Simulation summary

r2SCAN+rVV10 gives the (10-10) surface of MgSc2N (P63/mmc) (5.5 Å film) a computed band gap of 0.0 eV.
HISS predicts that a (110)-oriented surface of V$_5$Mo (C2/m, No. 12) (11.0 Å thick) has a computed band gap of 0.0 eV.
MS-B86bl predicts that InTeS (P2$_1$/c, No. 14) has a computed band gap of 0.0 eV.
HSE06 gives a (110)-oriented surface of YHOSe (P2$_1$/m, No. 11) (12.5 Å thick) a computed band gap of 2.6 eV.